Simulation summary

Within LAK on r²SCAN geometries, an O atom (bonded to 2 Ga and 1 Zn; 3.61 Å from the defect) at an O vacancy with one H 4.3 Å away (charge +1; as H on metal; the missing O was bonded to 2 In and 1 Ga; the metals nearest to the vacant site are Ga at 1.9 Å, In at 2.4 Å, In at 2.9 Å, Zn at 3.3 Å and Zn at 4.0 Å) in InGaZnO4 (amorphous, low density, 4.75 g/cm³) (remark: such values missed their lab check; a learned potential made the glass) is found to have a ¹⁷O quadrupole coupling C_Q (eQV_zz/h) of 5.08 MHz.

The band of the antisymmetric deformation of SiH3 bonded to Si (4 modes per cell) at the reacting site after the step Si2H6(g) → SiH3* + SiH3* (at the two atoms of one dimer (bare Si and bare Si)) on (001)-oriented Si0.75Ge0.25 (2×1 surface, H-capped apart from the active site) (slab model with a cell area of 2.4 nm²) was studied in rev-vdW-DF2 (remark: not checked against measurements; the product may have lower forms), where its per-cell infrared absorption intensity for light polarized normal to the surface equals 5.1 km/mol.

Within PBEsol ΔSCF on r²SCAN+rVV10 geometries, an O atom (bonded to S, and to Hf of the surface) of intact adsorbed SOCl2 on amorphous HfO2 surface with OH at an areal density of 6.7 nm⁻² (0.84 nm⁻² coverage) (remark: its lab check passed, but had no case like this; one small patch, and a learned potential made the glass; at best metastable, as a reacted form is lower) is found to have an O 1s binding energy (referenced to the vacuum level of the adsorbate-free surface, calibrated to one measured line) of 537.42 eV and an O 1s core-level shift with respect to the substrate line of 2.91 eV.

scandium trialuminide (No. 221) (L12 phase, uniaxially strained perpendicular to the (110) planes, in-plane lattice constrained) was studied in PBEsol, where its σ_true at 1.2% tensile strain equals 2.24 GPa, its σ_true at 3% tensile strain equals 5.12 GPa, its σ_true at 6% tensile strain equals 8.56 GPa, its σ_true at 9% tensile strain equals 10.5 GPa, its σ_true at 12% tensile strain equals 11.5 GPa and its σ_true at 15% tensile strain equals 12.5 GPa.

One impact of a neutral 50 eV Ar atom on unhydroxylated α-quartz SiO2(0001) terminated by siloxane bridges (incident along the normal, aimed at a point 0.1 Å from the highest Si atom, on a line that passes 1.57 Å from O at the top and 1.51 Å from O 0.1 Å below the top, slab at 0 K, at the moment of the greatest force on the projectile) was studied in r²SCAN molecular dynamics (remark: one trajectory, not a mean), where its force acting on the projectile equals 90.0 eV/Å, its rNN(projectile–Si) equals 1.35 Å, its instantaneous penetration depth of the projectile from the topmost host atom (negative above it) equals -0.58 Å and its projectile KE equals 9.52 eV.

An ordered monolayer of the aminosilane C12H29NSi (O-H* + R-SiMe2(NMe2) → O-SiMe2R* + HNMe2, R = octyl) on hydroxyl-covered m-ZrO2(-111) bearing 4.5 bridging OH/nm² (areal density 2.25 nm⁻², 1-molecule supercell) was studied in rev-vdW-DF2 (remark: this kind of calculation missed its lab check; such changes were mostly too negative; includes a rearrangement of the surface), where its ΔΦ (vacuum level shift, no band bending) equals 0.15 eV.

Within binary-encounter-Bethe (BEB) theory on G0W0 levels//ωB97X-D3(BJ), gaseous ZnEt(iPr) (name: ethyl(isopropyl)zinc) (remark: not checked against measurements) is found to have a total EI cross section (70 eV) of 18.4 Å², a total EI cross section (100 eV) of 18.0 Å², a total EI cross section (200 eV) of 14.6 Å², a total EI cross section (500 eV) of 8.94 Å² and a total EI cross section (1000 eV) of 5.56 Å².

Vanadium (V, which isn't a vacancy) on Si's site next to interstitial H in 4H-SiC (P63mc) (on the quasi-cubic site of Si, net spin 0 μB at charge +2 and 1 μB at charge +1) was studied in r2SCAN, where its offset ΔQ of the potential energy curve minima for charge states +2 and +1 equals 1.41 amu^½ Å and its maximum atomic displacement between charge states +2 and +1 equals 0.32 Å.

CH3OH* → CH2OH* + H* on Ir(211) precovered with 9.1 CO/nm² (periodic surface cell of 1.09 square nanometres) was studied in harmonic transition-state theory on r²SCAN+rVV10//rev-vdW-DF2 (remark: the same calculation in rev-vdW-DF2 missed its lab check on clean surfaces' barriers; the layer rearranges into a higher form than its reference, and a lower one may exist), where its log10 of the backward rate constant in site⁻¹ s⁻¹ at 300 °C and unit coverages equals 7.3.

Within optB88-vdW//rev-vdW-DF2, SiH3Cl at Si-terminated MoSi2(112) (tetragonal polymorph) precovered by 9.7 CO per nm² (periodic surface cell of 1.24 square nanometres) (remark: the same calculation in rev-vdW-DF2 missed its lab check on clean surfaces; the surface itself rearranges; the layer rearranges into a lower form than its reference; an adsorbed state may be short-lived; the layer has a lower arrangement that the search missed; may include a further rebuilding of the surface) is found to have an E_ads (negative if bound) of -0.42 eV and an E_ads − E_ads(clean surface), positive if weaker of -0.02 eV.

An O atom (bonded to 4 In; 3.81 Å from the defect) at an O vacancy (charge +2; the missing O was bonded to 2 In and 1 Zn; nearest metals Zn at 2.3 Å, In at 2.5 Å, In at 2.9 Å, Zn at 3.2 Å and In at 3.2 Å) in a-InZnO (In:Zn = 5:1) was studied in r2SCAN (remark: not checked against measurements; a learned potential made the glass; without the cell's charged background, about 0.2 eV higher per unit of positive charge; with the core hole its sign may differ), where its initial-state O 1s core-level binding energy shift relative to the O average in the defect-free film equals -0.14 eV and its O 1s binding energy shift without final-state effects, relative to the same atom in the absence of the defect equals 0.20 eV.

The recoil ejection of S from the surface of initially bare Cu(110), then modified (added S: 8.4 per nm²) (kick along the outward normal to the S atom, which has 4 S-Cu bonds to the surface and is outermost, 0.72 nm² cell at 0 K) was studied in PBEsol on r²SCAN geometries (remark: the same calculation in r2SCAN missed its lab check on differences between elements' cohesive energies), where its neutral S removal energy at frozen geometry equals 5.33 eV.

Within r²SCAN on r²SCAN+rVV10 geometries, a free-standing (111) slab of polar orthorhombic (Pca21) Hf0.5Zr0.5O2 with 6 cation layers (polar axis c, Hf and Zr in alternate planes, with 1 × (OH⁻ added on the positive face and H⁺ added on the negative face), doped with 1 Sr for Hf and 1 O vacancy per 45 Å² cell, dopants in the outermost cation layer at the polarization's positive face) (remark: not checked against measurements; includes a lasting rearrangement of the host; sensitive to the arrangement of H) is found to have a change in vacuum-level discontinuity on dopant incorporation (surface with positive polarization charge minus surface with negative polarization charge) of -0.95 eV.

Within ωB97X-D3(BJ), gaseous Cr(CO)4(PH3)⁻ (doublet, anion of: tetracarbonyl(phosphine)chromium) is found to have a shortest centre–ligand Cr–C bond distance of 1.804 Å, a longest Cr(center)–C(ligand) distance of 1.867 Å, a Cr–P separation of 2.254 Å, a smallest C–Cr–C bond angle of 91 °, a widest C–Cr–C angle of 162 ° and a smallest ∠(C–Cr–P) of 89 °.

Within HSE06 on r²SCAN+rVV10 geometries, rock salt GaN with Be on 8.33% of the cation sites and Zr on 8.33% of the cation sites (stress-free, one quasi-random Ga40Be4Zr4N48 cell) (remark: the same calculation in r2SCAN+rVV10 missed its lab check) is found to have an energy difference from the wurtzite phase, E − E_wurtzite of 751.3 meV per formula unit.

Within r²SCAN on r²SCAN+rVV10 geometries, reacted Hf(NMe2)4 (turned into C8H25HfN4 (with H from the slab, on In and O)) on OH-terminated bixbyite In2O3(111) with a bridging OH density of 3.4 nm⁻² (0.56 nm⁻² coverage) (remark: other products may be lower) is found to have a change in the vacuum energy level from the adsorbate-free to the adsorbate-covered surface of 0.09 eV.